DFT results

compound; case; method; remark; result
initially clean Mo(110) with 4.8 S atoms added per nm²; recoil ejection of MoS from the surface, outward normal recoil on the MoS moiety as a whole, bridging ligands shared with neighbours included, surface coordination 10 Mo-Mo/1 Mo-S/2 S-Mo, Mo 1.74 Å down from the highest atom, 0.84 nm² surface cell, 0 K; RPBE on r²SCAN geometries; the same calculation in r2SCAN missed its lab check on differences between elements' cohesive energies; ΔE for removal of neutral MoS to infinity (all atoms frozen) 9.20 eV
fluorinated α-phase Al2O3(0001), 5.1 terminal and 5.1 bridging fluorine atoms per square nanometre; recoil ejection of AlF from the surface, AlF incl. shared ligands, outward surface-normal kick, 5 Al-O, 2 F-Al surface bonds, Al 3.24 Å below the top atom, 1.37 nm² cell, 0 K; HSE06 on r²SCAN geometries; not checked against measurements; ΔE for removal of neutral AlF to infinity (all atoms frozen) 14.34 eV
initially clean m-HfO2(-111) carrying 10.7 added HBr per nm²; recoil ejection of H3O from the surface, H3O kicked as a whole along the outward surface normal, no covalent bonds to the surface, O 1.57 Å below the highest atom, 1.31 nm² cell, 0 K; PBEsol on r²SCAN geometries; "not checked against measurements; it's an ion on the surface but leaves neutral, so this includes moving an electron"; ΔE for removal of neutral H3O to infinity (all atoms frozen) 5.31 eV
Si(100)-(2×1) in the aligned arrangement of OH and H, one of each per dimer, the OH all on the same side of the row; recoil ejection of SiH from the surface, SiH group with 3 Si–Si bonds to the solid and its Si at 2.04 Å below the outermost atom, launched as a whole along the outward normal, 1.18 nm² surface cell, T = 0 K; RPBE on r²SCAN geometries; the same calculation in r2SCAN missed its lab check on differences between elements' cohesive energies; ΔE for removal of neutral SiH to infinity (all atoms frozen) 6.24 eV
initially clean Cu(111) with 27.3 H atoms added per nm²; recoil ejection of Cu from the surface, 0 K, 0.66 nm² cell, Cu kicked outward along the normal, 9 Cu-Cu and 4 Cu-H bonds to the surface, 0.98 Å below the topmost atom; DFT-r2SCAN; this method missed its lab check on differences between elements' cohesive energies; energy required to fully detach neutral Cu without re-optimisation of any atomic positions 4.82 eV
fluorinated wurtzite ZnO(0001), with 5.6 bridging F per nm²; recoil ejection of Zn from the surface, outward normal kick, Zn site with 3 Zn-O and 2 Zn-F bonds to the surface, 1.10 Å down from the uppermost atom, 1.08 nm² surface cell at 0 K; HSE06 on r²SCAN geometries; not checked against measurements; energy required to fully detach neutral Zn without re-optimisation of any atomic positions 8.63 eV
bare rutile GeO2(110); recoil ejection of Ge from the surface, kick along the outward normal to the Ge atom, which has 5 Ge-O bonds to the surface and lies 1.48 Å below the highest atom, 1.07 nm² cell at 0 K; DFT-r2SCAN; not checked against measurements; energy required to fully detach neutral Ge without re-optimisation of any atomic positions 15.12 eV
NH2- and NH-bearing amorphous Si3N4 in reconstructed form, with HCl added at 0.9 per nm²; recoil ejection of Cl from the surface, outward normal impulse on the chlorine atom, bound to 1 surface silicon atom and recessed 0.42 Å from the highest atom, 1.16 nm² simulation cell at 0 K; RPBE on r²SCAN geometries; "not checked against measurements; a learned potential made the glass"; energy required to fully detach neutral Cl without re-optimisation of any atomic positions 4.66 eV
GaN(0001), with H on three in four of the top Ga atoms; recoil ejection of N from the surface, kick along the outward normal to the N atom, which has 4 N-Ga bonds to the surface and lies 2.31 Å below the highest atom, 1.05 nm² cell at 0 K; RPBE on r²SCAN geometries; not checked against measurements; energy required to fully detach neutral N without re-optimisation of any atomic positions 7.63 eV
bare MgO(100) modified by 2:1 F-for-O replacement (11.4/nm²); recoil ejection of Mg from the surface, T = 0 K, cell area A = 1.41 nm², outward recoil ⊥ surface, Mg bound to 5 substrate F atoms, height −0.45 Å relative to the topmost atom; RPBE on r²SCAN geometries; not checked against measurements; energy required to fully detach neutral Mg without re-optimisation of any atomic positions 11.81 eV
Si0.5Ge0.5(100)-(2×1) with one H on each dimer atom, then O added at 3.3 per nm²; recoil ejection of SiO from the surface, SiO incl. shared ligands, outward surface-normal kick, 3 Si-Ge, 1 O-Si surface bonds, Si 3.54 Å below the top atom, 1.22 nm² cell, 0 K; RPBE on r²SCAN geometries; not checked against measurements; ΔE for removal of neutral SiO to infinity (all atoms frozen) 6.24 eV
a-InGaZnO4 with OH (reconstructed), OH → Cl at 3.4 nm⁻²; recoil ejection of Zn from the surface, outward normal kick, Zn site with 3 Zn-O and 1 Zn-Cl bonds to the surface, 1.79 Å down from the uppermost atom, 1.16 nm² surface cell at 0 K; r²SCAN+rVV10 on r²SCAN geometries; "not checked against measurements; a learned potential made the glass"; energy required to fully detach neutral Zn without re-optimisation of any atomic positions 7.89 eV
initially clean Pt(111) with 1.2 Cl atoms added per nm²; recoil ejection of Cl from the surface, Cl recoil perpendicular to and away from the surface, outermost site, 3 Cl–Pt surface bonds, cell area 0.80 nm², 0 K; PBEsol on r²SCAN geometries; the same calculation in r2SCAN missed its lab check on differences between elements' cohesive energies; energy required to fully detach neutral Cl without re-optimisation of any atomic positions 3.40 eV
initially clean W(110) with 7.1 H atoms added per nm²; recoil ejection of W from the surface, 0 K, 0.85 nm² cell, W kicked outward along the normal, 10 W-W and 3 W-H bonds to the surface, 1.07 Å below the topmost atom; PBEsol on r²SCAN geometries; "the same calculation in r2SCAN missed its lab check on differences between elements' cohesive energies; the free atom's calculated spin isn't the real one's"; energy required to fully detach neutral W without re-optimisation of any atomic positions 11.55 eV
graphite(0001); recoil ejection of C from the surface, kick along the outward normal to the C atom, which has 3 C-C bonds to the surface and is outermost, 1.30 nm² cell at 0 K; DFT-r2SCAN; this method missed its lab check on differences between elements' cohesive energies; energy required to fully detach neutral C without re-optimisation of any atomic positions 16.14 eV
unterminated rutile TiO2(110); recoil ejection of O from the surface, 50° off-normal (outward) kick at a random open azimuth on the outermost O atom, 2-fold O-Ti bonded to the surface, 1.15 nm² surface cell at 0 K; DFT-r2SCAN; not checked against measurements; energy required to fully detach neutral O without re-optimisation of any atomic positions 8.17 eV
rearranged form of fluorinated β-Ga2O3(010), with terminal F and bridging F; recoil ejection of O from the surface, kick 50° from the outward normal at a random open azimuth to the O atom, which has 3 O-Ga bonds to the surface and lies 1.75 Å below the highest atom, 1.37 nm² cell at 0 K; DFT-r2SCAN; not checked against measurements; energy required to fully detach neutral O without re-optimisation of any atomic positions 7.98 eV
bare TiN(100) modified by 2:1 O-for-N replacement (8.4/nm²); recoil ejection of TiO from the surface, collective outward-normal kick to TiO including bridging ligands, 1 Ti-N, 3 Ti-O and 2 O-Ti surface bonds, Ti 2.55 Å below the highest atom, 0.71 nm² cell, 0 K; PBEsol on r²SCAN geometries; not checked against measurements; ΔE for removal of neutral TiO to infinity (all atoms frozen) 12.39 eV
α-quartz SiO2(10-10) with 7.6 vicinal silanols per nm²; recoil ejection of O from the surface, T = 0 K, cell area A = 1.31 nm², outward recoil ⊥ surface, O bound to 2 substrate Si atoms, height −1.12 Å relative to the topmost atom; r²SCAN+rVV10 on r²SCAN geometries; not checked against measurements; energy required to fully detach neutral O without re-optimisation of any atomic positions 9.56 eV
initially clean Al(100) with 18.9 F atoms added per nm²; recoil ejection of F from the surface, outward normal impulse on the fluorine atom, bound to 1 surface aluminum atom and recessed 0.01 Å from the highest atom, 1.27 nm² simulation cell at 0 K; PBEsol on r²SCAN geometries; the same calculation in r2SCAN missed its lab check on differences between elements' cohesive energies; energy required to fully detach neutral F without re-optimisation of any atomic positions 7.41 eV
monolayer of MoS2, then modified (S replaced by F: 8.6 per nm²); recoil ejection of MoF from the surface, kick along the outward normal to the group MoF as a whole with ligands that it shared with its neighbours, which has 3 Mo-S, 2 Mo-F and 2 F-Mo bonds to the surface and whose Mo lies 1.90 Å below the highest atom, 1.40 nm² cell at 0 K; r²SCAN+rVV10 on r²SCAN geometries; not checked against measurements; ΔE for removal of neutral MoF to infinity (all atoms frozen) 9.99 eV
uncovered In0.5Ga0.5As(110) substrate; recoil ejection of Ga from the surface, kick 25° from the outward normal at a random open azimuth to the Ga atom with 3 Ga-As bonds to the surface, 0.84 Å below the highest atom, 1.46 nm² cell at 0 K; HSE06 on r²SCAN geometries; not checked against measurements; energy required to fully detach neutral Ga without re-optimisation of any atomic positions 5.82 eV
initially bare Ge(100), with buckled dimers (p(2×2)), then modified (added Br: 6.3 per nm²); recoil ejection of GeBr from the surface, kick along the outward normal to the group GeBr as a whole, which has 3 Ge-Ge bonds to the surface and whose Ge lies 2.18 Å below the highest atom, 1.28 nm² cell at 0 K; PBEsol on r²SCAN geometries; the same calculation in r2SCAN missed its lab check on differences between elements' cohesive energies; ΔE for removal of neutral GeBr to infinity (all atoms frozen) 4.67 eV